r²SCAN with HSE06 band edges run on Al7BN8 (space group #8), substitutional Bi impurity at the Al site, an ordered alloy, on the 4b site with 4 N neighbours at a mean 1.88 Å (remark: spin-orbit coupling matters here, and is left out; a charge may not be stable; the host's gap may be too narrow) finished: transition level above valence band (0/-1) = 4.49 eV, transition level below conduction band (0/-1) = 0.59 eV
HISS run on alpha-Al2O3 (space group R-3c), interstitial Mo, net spin 2 μB at charge +2 and 1 μB at charge +1 (remark: this method missed its lab check) finished: transition level above valence band (+2/+1) = 5.85 eV, transition level below conduction band (+2/+1) = 3.60 eV
PBEsol on r²SCAN geometries run on amorphous HfAl2O5 with one added Mo atom, mean over cells' lowest sites (remark: not checked against measurements; a learned potential made the glass; this method may prefer other sites) finished: transition level above valence band (+5/+4) = 1.85 eV, transition level above valence band (+4/+3) = 1.94 eV
HSE run on Ga7AlAs8 (gallium aluminum arsenide) (space group #216), substitutional Cd impurity at the Al site, an ordered alloy (remark: spin-orbit coupling matters here, and is left out; may be too deep; not checked against measurements) finished: transition level above valence band (0/-1) = 0.12 eV, transition level below conduction band (0/-1) = 1.36 eV
DD-RSH-CAM run on zinc-blende GeSi (space group F-43m), Li on Ge's site (remark: not converged with the cell's size; may be too deep) finished: transition level above valence band (0/-1) = 0.41 eV, transition level below conduction band (0/-1) = 0.60 eV
HSE run on HfZrO4 (hafnium zirconium oxide) (space group #2), substitutional Mn impurity at the Hf site, an ordered alloy (remark: less sure for a partly filled d or f shell; the carriers may be the host's own; a charge may not be stable; the host's gap may be too narrow; this method missed its lab check) finished: transition level above valence band (+3/0) = 0.64 eV, transition level below conduction band (+3/0) = 4.81 eV
G0W0 from r²SCAN + r²SCAN relaxation energies run on wurtzite BeO, substitutional Re impurity at the Be site (remark: spin-orbit coupling matters here, and is left out; less sure for a partly filled d or f shell; an unsure finite-size correction; the host's gap may be too narrow; not converged with the cell's size; not checked against measurements) finished: transition level above valence band (+2/+1) = 4.27 eV
G0W0 from r²SCAN + r²SCAN+rVV10 relaxation energies run on BiSbTe3 (space group #10), substitutional Pt impurity at the Sb site, an ordered alloy (remark: an unsure finite-size correction; spin-orbit coupling matters here, and is left out; less sure for a partly filled d or f shell; not converged with the cell's size; not checked against measurements) finished: transition level above valence band (+1/-1) = 0.31 eV
r²SCAN+rVV10 with HSE06 band edges run on 2H-MoTe2, substitutional B impurity at the Mo site (remark: a charge may not be stable; a lower state may be missing; this method missed its lab check) finished: transition level above valence band (-1/-2) = 0.96 eV, transition level below conduction band (-1/-2) = 0.23 eV
r²SCAN with HSE06 band edges run on InAl3As4 (space group P-43m), Cr on Al's site, an ordered alloy (remark: less sure for a partly filled d or f shell; a charge may not be stable; this method missed its lab check) finished: transition level above valence band (-1/-2) = 1.96 eV, transition level below conduction band (-1/-2) = 0.19 eV
HISS run on α-quartz SiO2 (space group #154), substitutional C impurity at the Si site paired with the O vacancy, net spin 0 μB at charge 0 and 1 μB at charge -1, in a metastable form at charge 0 (remark: it has rearranged away from the named sites; this method missed its lab check) finished: transition level above valence band (0/-1) = 5.84 eV, transition level below conduction band (0/-1) = 3.14 eV
HSE run on baddeleyite-type HfO2, substitutional Nb impurity at the Hf site paired with a substitutional Sc impurity at the Hf site, in its lowest form at each charge (remark: not checked against measurements) finished: transition level above valence band (0/-1) = 4.00 eV, pressure coefficient of the transition level's height above the valence band (0/-1) = 16 meV/GPa, pressure coefficient of the transition level's depth below the conduction band (0/-1) = -16 meV/GPa
HISS run on beta-Ga2O3, Ga vacancy paired with a H interstitial defect, on the Ga site with 4 O neighbours at a mean 1.84 Å, net spin 2 μB at charge +2 and 1 μB at charge +1 (remark: the same atoms are lower as another defect; this method missed its lab check) finished: transition level above valence band (+2/+1) = 1.65 eV, transition level below conduction band (+2/+1) = 3.74 eV
HSE run on wurtzite CdSe, substitutional Re impurity at the Cd site (remark: spin-orbit coupling matters here, and is left out; less sure for a partly filled d or f shell) finished: transition level above valence band (+2/+1) = 0.67 eV, transition level below conduction band (+2/+1) = 0.91 eV, transition level above valence band (+1/0) = 1.25 eV, transition level below conduction band (+1/0) = 0.33 eV
HSE run on ZB InP, interstitial P, net spin 1 μB at charge 0 and 0 μB at charge -1 finished: transition level above valence band (0/-1) = 1.30 eV, transition level below conduction band (0/-1) = 0.05 eV
r²SCAN with HSE06 band edges + a polaron self-interaction correction run on YAG (Al5Y3O12) (space group #230), substitutional Ca impurity at the Y site (remark: the host's gap may be too narrow; this method missed its lab check) finished: transition level above valence band (0/-1) = 1.36 eV, transition level below conduction band (0/-1) = 4.89 eV